Simulation summary

the (011) MnFeB surface in #69 was studied in r2SCAN meta-GGA, where its workfunction equals 3.9 eV.